[r²SCAN] LaNaOSe [P4/nmm]: ε(0) = 18.1
[r²SCAN] ordered CuGaSe1.5S0.5 [C2], at p = 3 GPa: atomic volume = 20.2 Å³/atom
[DD-RSH-CAM] ordered Mg0.4Cd0.2Zn0.4S [I-4m2], biaxially strained by -1.5% in the (001) plane: computed minimum direct band gap = 4.124 eV
[PBEsol] In2GaAlP3Sb [Cm], -2% biaxial strain in the (001) plane: lowest zone-center optical phonon frequency (negative if imaginary) = 51.81 1/cm